[PET-OMat-S (machine-learned potential)] GeSiO4 [C2221], +1% uniaxial strain along [001]: volume per atom = 15 A^3/atom
[GGA-PBE] HfSrS3 [P3m1, No. 156]: computed minimum direct band gap = 1.590 eV
[HSE06@PBE] Al2GaIn3P6 [P3m1, No. 156]: computed band gap = 1.6 eV
[GGA-PBE] Al2Hf4CN [P-3m1, No. 164], -2.4% biaxial (0001) strain at constant perpendicular cell length: average nearest-neighbor distance = 2.402 angstrom, shortest Al nearest-neighbour distance = 2.920 angstrom, maximum first-shell Al–neighbour separation r_max = 3.164 angstrom
[MEAM (force field)] MnFeCo2Ni4 [Pmm2] (remark: without LO-TO splitting): maximum zone-center phonon frequency (no LO-TO splitting) = 305 cm⁻¹
[GGA-PBE] In4SbBi3 [Pmma, No. 51], shear strain of +6.75% between the [100] and [001] directions (remark: doubtful): elastic strain energy = 6.942 meV/atom
[SevenNet-0 (machine-learned potential)] In2Ni [I4/mmm, No. 139]: elastic stiffness coefficient c11 = 91.02 GPa, elastic stiffness coefficient c12 = 82.96 GPa, elastic stiffness coefficient c13 = 59.96 GPa, elastic stiffness coefficient c33 = 88.22 GPa, elastic stiffness coefficient c44 = -15.23 GPa
[MACE-MPA-0 (machine-learned potential)] Tl2Au2SnS4 [Ibam] (remark: without LO-TO splitting): maximum zone-center phonon frequency (no LO-TO splitting) = 320 cm⁻¹